At the HSE06 on r2SCAN geometries level, a Ga atom (bonded to 5 O at 1.90 to 2.04 Å) in a-In-Ga-O (cation ratio In:Ga = 1:5) (quenched, defect-free, sample ID 7) (remark: such values missed their lab check; a learned potential made the glass) shows a ⁷¹Ga quadrupolar coupling constant C_Q of 22.9 MHz. At the HSE06 on r2SCAN geometries level, a Ga atom (with a share of the trapped electrons; neighbours O at 1.87, 1.99 and 2.01 Å; nearest metal Ga at 2.53 Å; 1.18 Å from the defect) at an O vacancy with one H 2.0 Å away (charge -1; as H on metal; the missing O was bonded to 3 Ga; the metals nearest to the vacant site are Ga at 1.2 Å, Ga at 1.5 Å, Ga at 2.9 Å, Ga at 3.3 Å and Ga at 3.5 Å) in a-Ga-Zn-O (cation ratio Ga:Zn = 5:1) (remark: such values missed their lab check; a learned potential made the glass; metals trap two of the electrons; includes a lasting rearrangement of the glass) shows a ⁷¹Ga quadrupolar coupling constant C_Q of 30.3 MHz and a η (EFG) of 0.79. According to HSE06 on r2SCAN geometries, a Ga atom (bonded to 4 O; 3.14 Å from the defect) at interstitial H (charge -1; as H on metal; nearest metals Ga at 1.6 Å, Ga at 2.5 Å, Zn at 2.6 Å, Ga at 2.9 Å and Ga at 3.1 Å) in amorphous Ga-Zn oxide (Ga:Zn = 2:1) (remark: such values missed their lab check; a learned potential made the glass; usually not the lowest form at this charge) has a ⁷¹Ga quadrupolar coupling constant C_Q of 12.2 MHz. According to r2SCAN, a Ga atom (bonded to 4 O at 1.83 to 1.93 Å) in amorphous Ga2O3 (quenched, defect-free, sample ID 6) (remark: such values missed their lab check; a learned potential made the glass) has a ⁷¹Ga quadrupolar coupling constant C_Q of 16.9 MHz and a η (EFG) of 0.43. According to HSE06 on r2SCAN geometries, a Ga atom (bonded to 5 O at 1.82 to 2.25 Å) in a-In-Ga-O (cation ratio In:Ga = 1:2) (quenched, defect-free, sample ID 8) (remark: such values missed their lab check; a learned potential made the glass) has a ⁷¹Ga quadrupolar coupling constant C_Q of 23.6 MHz. At the r2SCAN level, a Ga atom (bonded to 5 O; 2.42 Å from the defect) at interstitial H (charge +1; as a hydroxyl; nearest metals Ga at 2.4 Å, Ga at 2.4 Å, Ga at 2.8 Å, Zn at 2.9 Å and Ga at 3.0 Å) in amorphous In-Ga-Zn oxide (In:Ga:Zn = 1:4:1) (remark: such values missed their lab check; a learned potential made the glass) shows a ⁷¹Ga quadrupolar coupling constant C_Q of -17.3 MHz and a η (EFG) of 0.77. At the r2SCAN level, a Ga atom (bonded to 4 O; 2.81 Å from the defect) at interstitial H (charge -1; as H on metal; nearest metals Zn at 1.6 Å, Zn at 1.7 Å, Ga at 2.8 Å, Ga at 3.3 Å and Zn at 3.4 Å) in amorphous Ga-Zn oxide (Ga:Zn = 1:1) (remark: such values missed their lab check; a learned potential made the glass; usually not the lowest form at this charge; includes a lasting rearrangement of the glass) shows a ⁷¹Ga quadrupolar coupling constant C_Q of -10.9 MHz and a η (EFG) of 0.37. At the r2SCAN level, a Ga atom (bonded to 4 O at 1.82 to 1.87 Å) (the lower in coupling of 2 such) in amorphous indium gallium zinc oxide with an atomic ratio of In:Ga:Zn = 2:3:1 (quenched, defect-free, sample ID 5) (remark: such values missed their lab check; a learned potential made the glass) shows a ⁷¹Ga quadrupolar coupling constant C_Q of -11.0 MHz and a η (EFG) of 0.80.